{"formula": "the reaction SiCl3CH3* → SiCl2CH3* + Cl* on Mo(110)", "xc": "RPBE//rev-vdW-DF2", "remark": "the saddle is mainly another motion than the bond's breaking", "E_TS − E(gas-phase reactant) [eV]": 0.78}
{"formula": "[Ce(H2O)8]³⁺ dissolved in water", "case": "square antiprismatic, doublet", "xc": "ωB97M-V/SMD//B3LYP-D4 with no outer waters", "smallest Wiberg bond order among the Ce–OH2 bonds": 0.30, "largest Ce–O(water) Wiberg bond index": 0.32}
{"formula": "rock-salt-structured MgO with Mg-site Be substitution (1 in 16 f.u.)", "case": "(001)-oriented film under 0% biaxial strain, space group R3m, pseudocubic setting with a ≤ b", "xc": "LDA", "remark": "not checked against measurements; includes local shifts around the defects", "average polar displacement of Mg along a [Å]": 0.016, "mean polar off-centring of magnesium along the b axis [Å]": 0.016, "mean Mg polar displacement along the c axis [Å]": 0.016, "P_ion (formal charges) [μC/cm2]": 10.5}
{"formula": "amorphous InGaZnO_x (In/Ga/Zn molar ratio 1/3/2)", "case": "O atom (of a hydroxyl; neighbours Ga at 1.90 Å (which has 4 O), Ga at 1.96 Å (4 O); H at 0.991 Å; 0.99 Å from the defect) at interstitial H (charge -1; as a hydroxyl; nearest metals Ga at 2.4 Å, Ga at 2.5 Å, Ga at 2.5 Å, Ga at 2.7 Å and In at 3.3 Å)", "xc": "r2SCAN ΔSCF", "remark": "a learned potential made the glass; it may ionize in a larger cell; metals trap two of the electrons, and in HSE06 such forms are almost never as stable as charge +1; without the cell's charged background, about 0.2 eV higher per unit of positive charge", "O 1s binding energy relative to the average for oxygen in the defect-free film [eV]": 1.31}
{"formula": "one N atom replacing one O atom in amorphous In-Ga-Zn oxide (In:Ga:Zn atomic ratio 2:3:1)", "case": "O site originally coordinated by two Ga at 1.95 and 2.12 Å and two In at 2.13 and 2.30 Å", "xc": "HISS", "remark": "a learned potential made the glass; not checked against measurements, and a related check on crystals missed; a single hole may be bound too weakly; one site in one model", "correlation energy U including structural relaxation [eV]": 0.02}
{"formula": "amorphous SiO2 slab with an areal density of 4.1 OH per nm²", "case": "etch step (*O)2SiF2 + HF(g) + H2O(g) → (*O)SiF3 + *OH + H2O(g) (HF breaking the Si-O back bond, with H2O as the proton's relay; once the site has reacted with 1 HF), Si site with initial d(Si–F) = 1.57, 1.57 Å and d(Si–O) = 1.61, 1.61 Å, 1.45 nm² supercell", "xc": "r2SCAN+rVV10", "remark": "not checked against measurements; one patch of a glass that a learned potential made; one site of one small amorphous model; the surface is metastable, as it has a lower form", "pre-reaction coadsorption energy of both molecules, negative when bound [eV]": -1.41, "ΔE (separated reactants → separated products) [eV]": -0.64, "ΔE_rxn (separated reactants → adsorbed products, before desorption) [eV]": -1.42, "product desorption energy [eV]": 0.78}
{"formula": "CBrI⁺ formation from gas-phase CFBrI (e⁻ + CFBrI → CBrI⁺ + F + 2e⁻)", "xc": "B2GP-PLYP-D3(BJ)//ωB97X-D3(BJ)", "remark": "not checked against measurements", "reaction threshold energy from thermochemistry at 0 K [eV]": 12.57}
{"formula": "monoclinic HfO2", "sg": "P21/c", "case": "Cr on Hf's site, charge 0, spin 1, about C1 symmetry, nucleus: O with 1 Cr at 1.81 Å and 2 Hf at 2.21 to 2.23 Å, 1.81 Å from the atom with the most spin", "xc": "DD-PBE0 on HSE06 geometries", "remark": "the sign means little, as η is near 1", "e²qQ/h for ¹⁷O [MHz]": -3.25}